Calculated properties

Pt₅Pd₃Si₈ (No. 6) (under an applied pressure of 4.5 GPa) was studied in PBEsol, where its longest Pd–X distance (X = first-shell neighbor) equals 2.865 Å and its volume change equals -2.259 %.
Cu₄PdNiSn₂ (No. 25) (biaxially strained by -1% in the (001) plane) was studied in PBEsol, where its longest Pd–X distance (X = first-shell neighbor) equals 2.891 Å and its out-of-plane strain ε⊥ for the (001) orientation equals 1.219 %.